Y<sub>2</sub>SnN (R-3m)
functional: r²SCAN
D(E) averaged from about 0.4 eV below to about 0.4 eV above E<sub>F</sub>: 0.296 states/eV per atom

TiTa<sub>2</sub>Sb (P4<sub>2</sub>/mmc)
functional: MS-PBEl
D(E) averaged from about 0.4 eV below to about 0.4 eV above E<sub>F</sub>: 0.982 states/eV per atom

Co<sub>5</sub>NiB<sub>2</sub> (Pmn2<sub>1</sub>), point defect P<sub>B</sub> (site 2 of 2), 1/8 substitution
functional: r²SCAN
D(E) averaged from about 0.4 eV below to about 0.4 eV above E<sub>F</sub>: 0.770 states/eV per atom
DOS spin polarization near E<sub>F</sub>: -59.77 %
net μ<sub>spin</sub> per cell: 29.63 Bohr magnetons
largest local magnetic moment (spin contribution): 1.637 Bohr magnetons

Ti<sub>3</sub>Se<sub>4</sub> (P6<sub>3</sub>/m), point defect Hf<sub>Ti</sub>, 1/12 substitution
functional: r²SCAN+SOC
remark: doubtful: the average over energy may be far from the value at the Fermi level itself, and can even change the other way
D(E) averaged from about 0.4 eV below to about 0.4 eV above E<sub>F</sub>: 0.588 states/eV per atom

NbSe2 (Cmcm)
functional: r²SCAN+D3(BJ)
D(E) averaged from about 0.4 eV below to about 0.4 eV above E<sub>F</sub>: 0.712 states/eV per atom

TiNb<sub>2</sub>Pt (P4<sub>2</sub>/mmc)
functional: vdW-DF3-opt1
D(E) averaged from about 0.4 eV below to about 0.4 eV above E<sub>F</sub>: 0.920 states/eV per atom

SrRu<sub>2</sub>IrGa<sub>4</sub> (R-3m)
functional: r²SCAN+rVV10+SOC
D(E) averaged from about 0.4 eV below to about 0.4 eV above E<sub>F</sub>: 0.491 states/eV per atom

Ge7Si4C3 (R3m)
functional: BEEF-vdW
D(E) averaged from about 0.4 eV below to about 0.4 eV above E<sub>F</sub>: 0.079 states/eV per atom

YGa2Sb (P4/mmm), As substituting for Sb, 1 in 8
functional: HSE06
D(E) averaged from about 0.4 eV below to about 0.4 eV above E<sub>F</sub>: 0.308 states/eV per atom

Ca<sub>2</sub>Pd<sub>3</sub>Zn (R-3m), point defect Y<sub>Ca</sub>, 1/8 substitution
functional: vdW-DF3-opt1
D(E) averaged from about 0.4 eV below to about 0.4 eV above E<sub>F</sub>: 0.376 states/eV per atom

ordered Ta<sub>0.5</sub>Nb<sub>0.5</sub>NiAl<sub>2</sub> (Cm), point defect W<sub>Ta</sub>, 1/4 substitution
functional: HSE06
D(E) averaged from about 0.4 eV below to about 0.4 eV above E<sub>F</sub>: 0.484 states/eV per atom

VW<sub>3</sub>O<sub>8</sub> (Immm)
functional: PBEsol
D(E) averaged from about 0.4 eV below to about 0.4 eV above E<sub>F</sub>: 0.391 states/eV per atom
DOS spin polarization near E<sub>F</sub>: 2.15 %
largest local magnetic moment (spin contribution): 0.852 Bohr magnetons
E<sub>mix</sub> (ref. VO<sub>2</sub> and WO<sub>2</sub>, both P42/mnm): -28.04 meV per atom

Zr5Ag (P4/mmm), neutral Zr-on-Ag antisite, 24-atom cell
functional: r²SCAN
D(E) averaged from about 0.4 eV below to about 0.4 eV above E<sub>F</sub>: 1.194 states/eV per atom

LaIrAl (Pnma)
functional: optB88-vdW
D(E) averaged from about 0.4 eV below to about 0.4 eV above E<sub>F</sub>: 0.598 states/eV per atom

Pd<sub>14</sub>ZnAs (Amm2)
functional: PBEsol
D(E) averaged from about 0.4 eV below to about 0.4 eV above E<sub>F</sub>: 1.175 states/eV per atom

Sc6Si2C (Fm-3m), Hf substituting for Sc, 1 in 24
functional: HSE06
D(E) averaged from about 0.4 eV below to about 0.4 eV above E<sub>F</sub>: 0.713 states/eV per atom

Ti<sub>4</sub>AuC<sub>2</sub>As (P-6m2), point defect Cu<sub>Au</sub>, 1/4 substitution
functional: rMS-RPBEl
D(E) averaged from about 0.4 eV below to about 0.4 eV above E<sub>F</sub>: 0.622 states/eV per atom

permingeatite (Cu<sub>3</sub>SbSe<sub>4</sub>)
functional: v2-sregTM
D(E) averaged from about 0.4 eV below to about 0.4 eV above E<sub>F</sub>: 0.362 states/eV per atom

Ti<sub>3</sub>Se<sub>5</sub> (P-1)
functional: LDA
D(E) averaged from about 0.4 eV below to about 0.4 eV above E<sub>F</sub>: 0.656 states/eV per atom

Ti2IrNiCu2Al2 (P-4m2), Zn substituting for Cu (site 1 of 2), 1 in 8
functional: HSE06
D(E) averaged from about 0.4 eV below to about 0.4 eV above E<sub>F</sub>: 0.416 states/eV per atom

Y<sub>2</sub>Pt<sub>8</sub>P (Cm), neutral point defect O<sub>i</sub>, supercell of 33 atoms
functional: PBEsol
D(E) averaged from about 0.4 eV below to about 0.4 eV above E<sub>F</sub>: 0.437 states/eV per atom

Ta6Nb (R-3)
functional: r²SCAN+SOC
D(E) averaged from about 0.4 eV below to about 0.4 eV above E<sub>F</sub>: 1.321 states/eV per atom

ordered Pd<sub>3</sub>Te<sub>0.5</sub>Se<sub>3.5</sub> (Cm)
functional: HSE06+D3(BJ)
D(E) averaged from about 0.4 eV below to about 0.4 eV above E<sub>F</sub>: 0.333 states/eV per atom

ScCu5Ga7 (Cm)
functional: HSE06
D(E) averaged from about 0.4 eV below to about 0.4 eV above E<sub>F</sub>: 0.216 states/eV per atom